Simulation summary

We ran r2SCAN on Rh2SiAs (Pmc21, #26) and found that its mean Bader charge (Rh) is -0.44 e, its mean Bader charge (Si) is 0.80 e and its mean Bader charge (As) is 0.09 e.
We ran r²SCAN+rVV10 on Hg2TeI (Ima2, #46) and found that its mean Bader charge (Hg) is 0.18 e, its mean Bader charge (Te) is 0.12 e and its mean Bader charge (I) is -0.48 e.
When YLa4Te7 (Cm, #8) is calculated with r²SCAN+rVV10, the mean Bader charge (La) is 1.70 e, the mean Bader charge (Y) is 1.82 e and the mean Bader charge (Te) is -1.23 e.
We ran r2SCAN on Hf5Sb9 (P4/n, #85) and found that its mean Bader charge (Hf) is 1.50 e and its mean Bader charge (Sb) is -0.83 e.